Calculations on Ca2InTaO6 [P21/c] with r²SCAN yield a rms displacement along one axis at 298 K (Ca) of 0.084 Å, a rms displacement along one axis at 298 K (In) of 0.060 Å, a rms displacement along one axis at 298 K (Ta) of 0.056 Å and a rms displacement along one axis at 298 K (O) of 0.083 Å. Calculations on Na6ZnS4 [P63mc] with r²SCAN yield a rms displacement along one axis at 298 K (Na) of 0.146 Å, a rms displacement along one axis at 298 K (Zn) of 0.111 Å and a rms displacement along one axis at 298 K (S) of 0.117 Å. With r²SCAN, we obtain for LiGe2N3 [Cmc21] a rms displacement along one axis at 298 K (Li) of 0.100 Å, a rms displacement along one axis at 298 K (Ge) of 0.055 Å and a rms displacement along one axis at 298 K (N) of 0.068 Å. With r2SCAN+U, we obtain for Al4Cr2O9 [P-3c1] a rms displacement along one axis at 298 K (Al) of 0.054 Å, a rms displacement along one axis at 298 K (Cr) of 0.048 Å and a rms displacement along one axis at 298 K (O) of 0.058 Å. With r2SCAN+U, we obtain for LiMnPO4 [Cmcm] a rms displacement along one axis at 298 K (Li) of 0.125 Å, a rms displacement along one axis at 298 K (Mn) of 0.082 Å, a rms displacement along one axis at 298 K (P) of 0.067 Å and a rms displacement along one axis at 298 K (O) of 0.087 Å. With r²SCAN, we obtain for ordered ZnTe0.5S0.5 [P-4m2] a rms displacement along one axis at 298 K (Zn) of 0.115 Å, a rms displacement along one axis at 298 K (Te) of 0.098 Å and a rms displacement along one axis at 298 K (S) of 0.098 Å. Calculations on usovite (Ba2CaMgAl2F14) with r²SCAN yield a rms displacement along one axis at 298 K (Ba) of 0.095 Å, a rms displacement along one axis at 298 K (Ca) of 0.087 Å, a rms displacement along one axis at 298 K (Mg) of 0.082 Å, a rms displacement along one axis at 298 K (Al) of 0.079 Å and a rms displacement along one axis at 298 K (F) of 0.106 Å. With r²SCAN, we obtain for SrMg3TiN4 [Cm] a rms displacement along one axis at 298 K (Sr) of 0.088 Å, a rms displacement along one axis at 298 K (Mg) of 0.072 Å, a rms displacement along one axis at 298 K (Ti) of 0.060 Å and a rms displacement along one axis at 298 K (N) of 0.076 Å. With r²SCAN, we obtain for Y2Ni2Ga [Immm] a rms displacement along one axis at 298 K (Y) of 0.092 Å, a rms displacement along one axis at 298 K (Ni) of 0.097 Å and a rms displacement along one axis at 298 K (Ga) of 0.088 Å. With r²SCAN, we obtain for KMnP [P4/nmm] a rms displacement along one axis at 298 K (K) of 0.125 Å, a rms displacement along one axis at 298 K (Mn) of 0.096 Å and a rms displacement along one axis at 298 K (P) of 0.096 Å. With r²SCAN, we obtain for Hf4AlC3 [P63/mmc] a rms displacement along one axis at 298 K (Hf) of 0.050 Å, a rms displacement along one axis at 298 K (Al) of 0.105 Å and a rms displacement along one axis at 298 K (C) of 0.060 Å. Calculations on antiperovskite Sc3AlC [Pm-3m] with r²SCAN yield a rms displacement along one axis at 298 K (Sc) of 0.074 Å, a rms displacement along one axis at 298 K (Al) of 0.083 Å and a rms displacement along one axis at 298 K (C) of 0.067 Å. Calculations on Hg2As3Br [C2/c] with r2SCAN+rVV10 yield a rms displacement along one axis at 298 K (Hg) of 0.142 Å, a rms displacement along one axis at 298 K (As) of 0.107 Å and a rms displacement along one axis at 298 K (Br) of 0.146 Å. With r2SCAN+rVV10, we obtain for SrCa2Se3 [P-3m1] a rms displacement along one axis at 298 K (Sr) of 0.091 Å, a rms displacement along one axis at 298 K (Ca) of 0.095 Å and a rms displacement along one axis at 298 K (Se) of 0.091 Å. Calculations on Eu2H3Br [P-3m1] with r²SCAN yield a rms displacement along one axis at 298 K (Eu) of 0.099 Å, a rms displacement along one axis at 298 K (H) of 0.169 Å and a rms displacement along one axis at 298 K (Br) of 0.113 Å. Calculations on Ba3Ir2H12 [P-3m1] with r²SCAN yield a rms displacement along one axis at 298 K (Ba) of 0.122 Å, a rms displacement along one axis at 298 K (Ir) of 0.104 Å and a rms displacement along one axis at 298 K (H) of 0.179 Å.